Calculated properties

compound & system & method & remark & result & experiment \\
\hline
the gas-phase reaction Al(N(CH3)2)2(hfac) → Al(N(CH3)2)2 + hfac & hfac: hexafluoroacetylacetonate & a collision-limit estimate on CCSD(T)//PBE0-D3(BJ) with Lindemann falloff & not checked against measurements & log₁₀ kub (s⁻¹), upper bound at T = 300 °C and p(N₂) = 100 Pa -30.0 & - \\
α-cristobalite SiO₂(101) carrying 4.9 Q3 silanols per nm², with 4.9 OH per nm² exchanged for Cl & 1.63 nm² cell & RPBE//r2SCAN+rVV10 & - & shift of the vacuum level from the unmodified surface, relative to the potential deep in the slab 0.62 eV & - \\
TS1 (Si(OH)₃-OSi(OH)₃ + HF, Si–O cleavage, SiO₂ cluster model, aq.) & 3 further explicit waters, etchant at 1 mol/L, associative path; at this point: Si-F forms & ωB97M-V/SMD//B3LYP-D4 & - & Wiberg bond index of the Si–O bond to the leaving group 0.69; q_IAO(central Si) 1.93 e; IAO-derived partial atomic charge on the O being displaced -1.02 e; Wiberg bond index of the forming Si–F bond 0.21 & - \\
elementary step cyclo[CH(SiI₃)CHCHCHCH]* → cyclo[CH(SiI₂)CHCHCHCH]* + I* on the Co/Si-terminated CoSi(100) surface & - & optB88-vdW//rev-vdW-DF2 & not checked against measurements; a bond is so stretched that an adsorbate may be little more than its pieces & reaction energy E_rxn, non-interacting separate adsorbates -1.81 eV & - \\
M-phase (P21/c) HfO₂ (1̄11) film with 3 layers of metal ions and vacuum on both sides & bare & r2SCAN+rVV10 & not checked against measurements & out-of-plane distance between metal-ion layers 1 and 2, numbered from each free surface and averaged over the two 3.153 angstrom & - \\
Si-doped InP (F-43m, 6.1×10²⁰ cm⁻³, 3.12% of P sites substituted) & periodic array of neutral dopants, at the undoped r2SCAN+rVV10 lattice, no spin-orbit coupling & LAK on r2SCAN geometries & the same calculation in HSE06 missed its lab check & calculated doping-induced band gap change between the host-like band edges -0.073 eV & - \\
the reaction cyclo[C(CH3)CH2CH2CHCH]* → MeCpH* + H* on Ru(0001) & MeCpH: 1-methylcyclopentadiene & r2SCAN+rVV10//rev-vdW-DF2 & not checked against measurements & reaction energy E_rxn, non-interacting separate adsorbates -0.51 eV & - \\
gas-phase reaction TePh2 → TePh + Ph & - & a collision-limit estimate on PBE0-D3(BJ) & not checked against measurements & log₁₀ of the upper-bound high-pressure-limit rate coefficient in s⁻¹ at 200 °C -9.7; log₁₀ of the upper-bound high-pressure-limit rate coefficient in s⁻¹ at 300 °C -4.7; log₁₀ of the upper-bound high-pressure-limit rate coefficient in s⁻¹ at 400 °C -1.1 & - \\
a-InGaZnO₄ model prepared by cooling at 270 K/ps & Zn atom (neighbours O at 1.92, 1.97, 1.99 and 2.03 Å; nearest metal Zn at 2.96 Å), defect-free, quenched sample 3 & LAK ΔSCF on r2SCAN geometries & not checked against measurements; a learned potential made the glass & core-electron binding energy shift ΔCEBE of Zn 2p from the Zn mean in the defect-free film -0.04 eV & - \\
gaseous Hf(OH)3 & - & PBE0-D3(BJ) & - & Hf-L bond length (L bound through O) 1.916 angstrom; partial charge on the central Hf from IAO population analysis 1.21 e; central-atom Hf charge from Bader charge analysis 2.12 e & - \\
second transition state in the aqueous cleavage of the In-O bond of In(OH)2(H2O)-OZn(OH)(H2O)2 (a cluster model of an oxide of In, Ga, Zn or Sn, such as IGZO or ITO) by oxalic acid & 3 further explicit waters, etchant at 1 mol/L, a path on which the metal first binds the new group; at this point: In-O forms & ωB97M-V/SMD//B3LYP-D4 & - & Wiberg bond index of the In–O bond to the leaving group 0.40; q_IAO(central In) 1.57 e; IAO-derived partial atomic charge on the O being displaced -0.99 e; Wiberg bond index of the forming In–O bond 0.05 & - \\
D022 Ni₃V & - & PBEsol & - & cell parameter a 3.4799 angstrom; cell length c 7.1106 angstrom & a = 3.55 Å (TiAl3 type (DO22)) \\